1. monoclinic hafnium oxide (P2₁/c), complex formed by a copper interstitial defect and hafnium-site barium (Cuᵢ–Ba_Hf), charge +1, spin 1, about C1 symmetry, nucleus: Cu with 4 O at 1.90 to 1.93 Å and 2 Hf at 2.55 to 2.56 Å, part of the defect and with the most spin: HSE06 (remark: transition-metal guests' couplings missed their lab check; the orbital term is left out, and may be large) ⁶³Cu anisotropic hyperfine constant b (A∥ = a + 2b) -128 MHz